- bare Si(100), with buckled dimers (p(2×2)) versus methylated amorphous SiO2 (a model of SiOCH), with 2.8 Si-CH3 and 1.4 OH per nm², initial uptake of B2H6 with no inhibitor, at 10 Pa precursor: transition-state theory on r2SCAN+rVV10 (no better than guessing on published processes) (remark: this method missed its lab check on sticking probabilities; first steps on ideal surfaces, not a film's selectivity; one patch of a glass that a learned potential made; the slab may have a lower form; this approach missed its lab check on selectivity; uptake on bare Si may be too low) Δlog₁₀(uptake rate) at 400 °C (bare Si minus SiOCH) 7.0